First-principles data

crystal	space group	system	functional	remark	result
CdInSeTe	P4/mmm	under uniaxial strain of +4.5% in the [110] direction, other dimensions fixed	PBEsol	-	electronic DOS in a window of about ±0.2 eV centered on the Fermi energy 0.236 states/eV per atom; mean carrier speed at the Fermi energy 10.92 10⁵ m/s; strain energy E$_{s}$ 13.80 meV per atom; axial stress under uniaxial loading (tensile positive) 3.718 GPa
Ge$_{2}$O$_{6}$PbSr	P4/mmm	+0.75% [001] uniaxial strain	PBE	-	electronic DOS in a window of about ±0.2 eV centered on the Fermi energy 0.011 states/eV per atom
C$_{2}$GePb$_{3}$	I$\bar{4}$m2	-	PBEsol	doubtful	electronic DOS in a window of about ±0.2 eV centered on the Fermi energy 0.240 states/eV per atom
AuNi$_{2}$Sn	Cmcm	biaxially strained by +2.4% in the (001) plane	vdW-DF-C09	-	electronic DOS in a window of about ±0.2 eV centered on the Fermi energy 0.570 states/eV per atom
Ga$_{2}$LaPt$_{3}$	P6/mmm	(0001)-plane biaxial strain: +3%, cell clamped out of plane	PBEsol	-	electronic DOS in a window of about ±0.2 eV centered on the Fermi energy 0.380 states/eV per atom; strain energy E$_{s}$ 33.13 meV per atom; average in-plane stress (tensile positive) 9.160 GPa
ZrMoS4	P2/m	at 2 GPa	rev-vdW-DF2	-	electronic DOS in a window of about ±0.2 eV centered on the Fermi energy 0.590 states/eV per atom
Co2Ag	I4/mmm	-2.4% biaxial strain in the (001) plane	PBEsol	-	electronic DOS in a window of about ±0.2 eV centered on the Fermi energy 0.834 states/eV per atom; mean carrier speed at the Fermi energy 3.648 10⁵ m/s; spin polarization near the Fermi level -58.85 %; largest atomic spin magnetic moment 1.575 μ_B; strain energy E$_{s}$ 7.168 meV per atom; average in-plane stress (tensile positive) -4.062 GPa
hexagonal MoP	-	-1% [11$\bar{2}$0] uniaxial strain	LDA	-	electronic DOS in a window of about ±0.2 eV centered on the Fermi energy 0.371 states/eV per atom; mean carrier speed at the Fermi energy 6.483 10⁵ m/s; strain energy E$_{s}$ 1.337 meV per atom; axial stress under uniaxial loading (tensile positive) -3.077 GPa
cubic Laves phase Ru$_{2}$Th	-	-	r2SCAN	-	electronic DOS in a window of about ±0.2 eV centered on the Fermi energy 1.185 states/eV per atom; polycrystalline shear modulus in the Voigt-Reuss-Hill approximation 8.75 GPa; Young's modulus (Voigt–Reuss–Hill average) 25.83 GPa; elastic stiffness c11 189.4 GPa; elastic stiffness c12 179.2 GPa; elastic stiffness c44 12.48 GPa
CSiSnTa	Pmm2	pressurized to 2.5 GPa	PBE	-	electronic DOS in a window of about ±0.2 eV centered on the Fermi energy 0.562 states/eV per atom; mean carrier speed at the Fermi energy 3.688 10⁵ m/s
MoO$_{4}$Sn	Cmmm	biaxially strained by +1.5% in the (001) plane	PBE	-	electronic DOS in a window of about ±0.2 eV centered on the Fermi energy 0.315 states/eV per atom; spin polarization near the Fermi level 86.09 %; largest atomic spin magnetic moment 1.677 μ_B; strain energy E$_{s}$ 4.376 meV per atom; average in-plane stress (tensile positive) 4.115 GPa
NbNiPt	Imm2	-	PBEsol	-	electronic DOS in a window of about ±0.2 eV centered on the Fermi energy 0.690 states/eV per atom; mean carrier speed at the Fermi energy 4.540 10⁵ m/s
Al$_{4}$Cu$_{3}$Ni	Pmmm	under uniaxial strain of +3.6% in the [100] direction, other dimensions fixed	PW91	doubtful: the k-mesh, or the interpolation on it, may be too coarse	electronic DOS in a window of about ±0.2 eV centered on the Fermi energy 0.233 states/eV per atom
Re$_{2}$W	P$\bar{3}$m1	-	PBE	-	electronic DOS in a window of about ±0.2 eV centered on the Fermi energy 0.879 states/eV per atom
HfMo$_{3}$N$_{4}$	Cmmm	-	PBEsol	-	electronic DOS in a window of about ±0.2 eV centered on the Fermi energy 0.676 states/eV per atom
WZrRuN3	P-6	-	AM05	-	electronic DOS in a window of about ±0.2 eV centered on the Fermi energy 0.700 states/eV per atom
CuO$_{4}$Sn$_{3}$	P4mm	biaxially strained by -1.6% in the (001) plane	r²SCAN+rVV10	-	electronic DOS in a window of about ±0.2 eV centered on the Fermi energy 0.190 states/eV per atom
Ge$_{2}$Si	Pnnm	-	PBE	-	electronic DOS in a window of about ±0.2 eV centered on the Fermi energy 0.338 states/eV per atom
fluorite-type NiSi$_{2}$	-	-	PBEsol	-	electronic DOS in a window of about ±0.2 eV centered on the Fermi energy 0.298 states/eV per atom; mean carrier speed at the Fermi energy 6.613 10⁵ m/s
H$_{2}$Hf$_{2}$Pd	I4/mmm	-	revTPSS	-	electronic DOS in a window of about ±0.2 eV centered on the Fermi energy 0.669 states/eV per atom
ZrSi	Fm-3m	on the lattice of ZrAs	PBE	-	electronic DOS in a window of about ±0.2 eV centered on the Fermi energy 0.259 states/eV per atom; mean carrier speed at the Fermi energy 4.288 10⁵ m/s; polycrystalline shear modulus in the Voigt-Reuss-Hill approximation 42.90 GPa; Young's modulus (Voigt–Reuss–Hill average) 112.2 GPa; elastic stiffness c11 225.6 GPa; elastic stiffness c12 32.65 GPa
HfO$_{4}$V	Cmmm	+0.8% [100] uniaxial strain	PBEsol	-	electronic DOS in a window of about ±0.2 eV centered on the Fermi energy 0.598 states/eV per atom; spin polarization near the Fermi level 100 %; largest atomic spin magnetic moment 1.020 μ_B; strain energy E$_{s}$ 0.757 meV per atom; axial stress under uniaxial loading (tensile positive) 2.722 GPa
CuMg$_{6}$Sn	Amm2	(001)-plane biaxial strain: +3%, cell clamped out of plane	PBE	-	electronic DOS in a window of about ±0.2 eV centered on the Fermi energy 0.418 states/eV per atom; average in-plane stress (tensile positive) 2.534 GPa
CoP	Pnma	-	LAK	-	electronic DOS in a window of about ±0.2 eV centered on the Fermi energy 0.491 states/eV per atom